1. AlB₄N₃Sb₂ (Cm, monoclinic): PBEsol average distance from the Sb site to its 2 nearest neighbors 2.578 Å